Simulation summary

Compound, Space group, System, Method, Remark, Result
Al₃Ru₂, "I4/mmm, tetragonal", "vacancy-mediated migration of niobium, Al-site substitutional–vacancy pair, vacancy also on the Al site", RPBE on r2SCAN geometries, "not checked against measurements; a lower, disordered structure isn't counted; an upper bound; activation energies built on it missed their lab check", "migration barrier within the (001) plane 1.08 eV; upper bound on the migration barrier for three-dimensional diffusion 3.50 eV; maximum saddle-point energy of the dopant-moving jumps, with the lowest dopant–vacancy pair as zero 1.00 eV"
"hydroxylated MgO(111), with 13.1 bridging OH per nm²", -, "C atom (in C5H7O2, which has no bond to the surface; bonded to H and 2 C) of reacted acetylacetone (enol) (split into C5H7O2 (with no bond to the surface) and H (on O)), coverage 1.09 per nm²", r2SCAN ΔSCF on r2SCAN+rVV10 geometries, not checked against measurements; other products may be lower, C 1s CLS vs. gaseous acetylacetone (C site bonded to H and 2 C) -2.70 eV; initial-state part of the C 1s shift (relative to C bonded to H and 2 C in gaseous Hacac) -1.73 eV; final-state (screening) part of the C 1s shift (relative to C bonded to H and 2 C in gaseous Hacac) -0.97 eV
(V_O + 2H) defect near the interface of Si₄O₅N₂ with the Si(001) substrate, -, at a depth of 0.6 Å in amorphous Si₄O₅N₂ from interface 1, HISS, one site in one model; one charge is only metastable; the same calculation in HSE06 missed its lab check, (+2/+1) charge transition level above the Si VBM -0.12 eV; (+2/0) charge transition level above the Si VBM -1.05 eV; (+1/0) charge transition level above the Si VBM -1.97 eV
reaction of gaseous SiH₂(OCH₃)₂ with SiH₄ to give two molecules of SiH₃OCH₃, -, -, r2SCAN-D4//ωB97X-D3(BJ), not checked against measurements, heat of reaction ΔH at 298 K 30.5 kJ/mol
diamond cubic Si, "Fd3̄m, cubic", "complex of aluminum on a lattice site and an iron interstitial, total spin moment of 4 μB in the +1 charge state and 3 μB in the 0 charge state", r²SCAN, one charge would lose its carrier to a band; such energies were too low in their lab check, vertical photoluminescence energy for electron capture at charge +1 0.69 eV; E_abs for hole photoemission to the valence band from q = +1 (vertical) 0.08 eV
gas-phase protolysis Rh(EtCp)(chd) + HCOOH → Rh(HCOO)(chd) + EtCpH, -, "EtCpH: 1-ethylcyclopentadiene, chd: 1,3-cyclohexadiene", ωB97X-D3(BJ), -, "ΔS‡ (298 K, 1 bar, singlet path, vs. separated reactants) -173.6 J/(mol K); zero-point vibrational energy contribution to the enthalpy of activation from separated reactants along the singlet path -12.0 kJ/mol"
"a-Al₂O₃ surface, no adsorbates", -, "reaction AlCl3(CO)* + 3 H* (on O) → Al vacancy holding 3 H + AlCl3(CO)(g) at a top Al atom (originally bonded to 3 O), surface unit cell of 1.11 nm²", ωB97M-V//r2SCAN+rVV10, not checked against measurements; a state may be metastable; one patch of a glass that a learned potential made, desorption energy of the volatile etch product 2.97 eV
near-interface Ga_Al in an a-Al₂O₃/a-InGa₃Zn₂O₈ stack, -, "5.1 Å into the amorphous Al2O3 from interface 1, at a site bonded to 6 O, Fermi level at the VBM of amorphous InGa3Zn2O8, against α-Ga and fcc Al", r²SCAN, one site in one model; not checked against measurements, defect formation energy in charge state +1 2.99 eV; defect formation energy in charge state 0 3.21 eV
a-GeS₂, -, one Cl2 molecule, r2SCAN on r2SCAN+rVV10 geometries, "not checked against measurements; a learned potential made the glass; for the intact gas, which may also react with the glass", "solution energy at the most stable site (relative to the free gas, negative if bound, median of 5 cells) -0.14 eV"
adsorbate-free Co(0001), -, "reaction Co(C5H5)(CO)* → Co(C5H5)* + CO* (further dissociation; following CoCp(CO)2 → Co(C5H5)(CO)* + CO*; the grafted Co is bonded to four Co of the surface), surface cell area 0.84 nm²", r2SCAN+rVV10, -, net Bader charge of the reacting Co atom at the saddle point 0.47 e; net Bader charge of the reacting C atom at the saddle point 0.73 e
TaF5 adsorbed on bare monoclinic ZrO2(-111), -, "coverage 0.75 per nm², intact", r2SCAN+rVV10, -, "Q_Bader(adsorbate), net -0.27 e; adsorption-induced vacuum level shift 0.74 eV"
ordered Hf₀.₅Zr₀.₅O₂, "Pc, monoclinic", "complex of gallium replacing hafnium and a hydrogen interstitial, polar orthorhombic phase, Hf and Zr in alternate (001) planes, charge +1, spin 1/2, about C1 symmetry, nucleus: Hf with 7 O at 2.09 to 2.29 Å, 3.49 Å from the atom with the most spin", PBEsol on HSE06 geometries, "a lower, rearranged state exists", local spin population from Voronoi analysis -0.003 electrons
gaseous TaO(OMe)2, -, name: dimethoxooxotantalum, binary-encounter-Bethe (BEB) theory on G0W0 levels//ωB97X-D3(BJ), not checked against measurements, total electron-impact ionization cross section at the peak 16.1 Å²; electron energy at the peak of the ionisation cross section 82 eV
gaseous FeCp(SiH3)(CO)2, -, name: dicarbonyl(cyclopentadienyl)(silyl)iron, G0W0@ωB97X-D3(BJ)//ωB97X-D3(BJ), not checked against measurements, "ionization energy of occupied level 19, counted from the highest, degenerate levels grouped 18.7 eV; ionization energy of occupied level 20, counted from the highest, degenerate levels grouped 19.0 eV; ionization energy of occupied level 21, counted from the highest, degenerate levels grouped 23.3 eV; ionization energy of occupied level 22, counted from the highest, degenerate levels grouped 27.8 eV; ionization energy of occupied level 23, counted from the highest, degenerate levels grouped 34.3 eV"
Al₂Pt, "Fm3̄m, cubic", "vacancy-mediated migration of zirconium, Al-site substitutional–vacancy pair, vacancy also on the Al site", optB86b-vdW on r2SCAN geometries, not checked against measurements; activation energies built on it missed their lab check, "migration energy for three-dimensional diffusion 0.94 eV; maximum saddle-point energy of the dopant-moving jumps, with the lowest dopant–vacancy pair as zero 0.60 eV"
non-crystalline In–Ga–Zn oxide with [In]:[Ga]:[Zn] = 2:1:3, -, "In atom (bonded to 6 O; 3.94 Å from the defect) at an O vacancy holding one H (charge -1; as H on metal; the missing O was bonded to 1 Ga and 3 Zn; nearest metals Ga at 1.8 Å, Zn at 1.9 Å, Zn at 2.5 Å, Zn at 2.9 Å and Zn at 3.3 Å)", LAK on r2SCAN geometries, "such values missed their lab check, which had only other elements; a learned potential made the glass; it may ionize in a larger cell; metals trap two of the electrons, and in HSE06 such forms are almost never as stable as charge +1", ¹¹⁵In NMR quadrupolar coupling parameter C_Q -350 MHz